Simulation summary

ωB97M-V/SMD//B3LYP-D4 predicts that the aqueous cleavage of the Si-H bond of Si(OSiH3)(SiH3)2-H (a cluster model of silicon's native oxide) by HF2⁻ (3 further explicit waters, etchant at 1 mol/L, associative path) (remark: this method missed its lab check; no saddle was found, so a constrained structure stands in for it) has an electronic energy of the first saddle point (Si–F bond formation) measured from the separated reactants of -26.4 kJ mol⁻¹.
r2SCAN meta-GGA gives the Cuᵢ-C_O associate in α-quartz silica (M_tot = 1 μ_B at q = 0, M_tot = 0 μ_B at q = -1, metastable state at q = 0) a configuration coordinate displacement ΔQ for the 0/-1 transition of 9.39 amu^½ Å and a maximum atomic displacement between charge states 0 and -1 of 0.99 Å.